Computed values

Q: What does B2GP-PLYP-D3(BJ)//ωB97X-D3(BJ) give for the dissociative (e,2e) ionization of gas-phase Ir(SiH3)(CO)2 to CO⁺ and neutral Ir(SiH3)(CO) (remark: not checked against measurements)?
A: The thermodynamic energy threshold E_thr at 0 K is 16.12 eV.

Q: What does ωB97M-V//ωB97X-D3(BJ) give for the dissociative (e,2e) ionization of gas-phase SeO2(OH) to OH⁺ and neutral SeO2 (remark: not checked against measurements)?
A: The thermodynamic energy threshold E_thr at 0 K is 14.02 eV.

Q: What does ωB97M-V//ωB97X-D3(BJ) give for the gas-phase dissociative electron attachment e⁻ + Nb(NMe2)2 → Nb(NMe2) + NMe2⁻ (remark: not checked against measurements)?
A: The thermodynamic energy threshold E_thr at 0 K is 3.07 eV.

Q: What does CCSD(T)//ωB97X-D3(BJ) give for the gas-phase dissociative ionization e⁻ + TeBr(NH2) → Te(NH2)⁺ + Br + 2 e⁻ (remark: not checked against measurements; a ground state's spin is unsure)?
A: The thermodynamic energy threshold E_thr at 0 K is 10.39 eV.

Q: What does B2GP-PLYP-D3(BJ)//ωB97X-D3(BJ) give for the gas-phase ion-pair formation e⁻ + TaCl4(NEtMe) → TaCl3(NEtMe)⁺ + Cl⁻ + e⁻ (remark: not checked against measurements)?
A: The thermodynamic energy threshold E_thr at 0 K is 6.59 eV.

Task: estimate the r2SCAN-D4//ωB97X-D3(BJ) result for the gas-phase ion-pair formation e⁻ + Te(NMe2) → Te⁻ + NMe2⁺ + e⁻ (remark: not checked against measurements; a ground state's spin is unsure; the ion is taken intact, though it has a lower isomer).
Answer: thermodynamic energy threshold E_thr at 0 K 8.47 eV

Q: What does CCSD(T)//ωB97X-D3(BJ) give for the gas-phase dissociative ionization e⁻ + benzotriazole → C6H4N3⁺ (SMILES c1ccc2c(c1)[N]N=N2) + H + 2 e⁻ (remark: a ground state's spin is unsure)?
A: The thermodynamic energy threshold E_thr at 0 K is 13.41 eV.

Q: What does B2GP-PLYP-D3(BJ)//ωB97X-D3(BJ) give for the reaction SiHFClI(g) + e⁻ → SiHFCl⁺(g) + I⁻(g) + e⁻ (remark: not checked against measurements)?
A: The thermodynamic energy threshold E_thr at 0 K is 8.31 eV.

Q: What does B2GP-PLYP-D3(BJ)//ωB97X-D3(BJ) give for the gas-phase ion-pair formation e⁻ + SnMe2Br2 → SnMeBr2⁻ + CH3⁺ + e⁻ (remark: not checked against measurements)?
A: The thermodynamic energy threshold E_thr at 0 K is 9.38 eV.

Q: What does ωB97M-V//ωB97X-D3(BJ) give for the gas-phase dissociative ionization e⁻ + SbH(NHMe)2 → SbH(NHMe) + NHMe⁺ (rearranged) + 2 e⁻ (remark: not checked against measurements)?
A: The thermodynamic energy threshold E_thr at 0 K is 8.37 eV.

Task: estimate the B2GP-PLYP-D3(BJ)//ωB97X-D3(BJ) result for the gas-phase dissociative electron attachment e⁻ + ZnMe → Zn + CH3⁻ (remark: not checked against measurements).
Answer: thermodynamic energy threshold E_thr at 0 K 0.66 eV

Task: estimate the r2SCAN-D4//ωB97X-D3(BJ) result for the gas-phase ion-pair formation e⁻ + GaMe2(NSi2H6) → GaMe2⁺ + NSi2H6⁻ + e⁻ (remark: not checked against measurements).
Answer: thermodynamic energy threshold E_thr at 0 K 7.20 eV

Task: estimate the B2GP-PLYP-D3(BJ)//ωB97X-D3(BJ) result for the gas-phase dissociative electron attachment e⁻ + NEt3 → CH3CHN(CH2CH3)2⁻ + H (parent molecule: triethylamine) (remark: not checked against measurements).
Answer: thermodynamic energy threshold E_thr at 0 K 4.04 eV

Q: What does ωB97M-V//ωB97X-D3(BJ) give for the gas-phase dissociative ionization e⁻ + Al(dmae) → Al + dmae⁺ (rearranged) + 2 e⁻ (dmae: 2-dimethylaminoethoxo) (remark: not checked against measurements)?
A: The thermodynamic energy threshold E_thr at 0 K is 10.16 eV.

Q: What does ωB97M-V//ωB97X-D3(BJ) give for the gas-phase ion-pair formation e⁻ + NMe2Pr → CH3NCH2CH2CH3⁺ (rearranged) + CH3⁻ + e⁻ (parent molecule: N,N-dimethylpropylamine) (remark: not checked against measurements)?
A: The thermodynamic energy threshold E_thr at 0 K is 8.28 eV.

Q: What does B2GP-PLYP-D3(BJ)//ωB97X-D3(BJ) give for the gas-phase dissociative ionization e⁻ + Mo(PF3)4 → Mo(PF3)3 + PF3⁺ + 2 e⁻ (remark: not checked against measurements)?
A: The thermodynamic energy threshold E_thr at 0 K is 12.88 eV.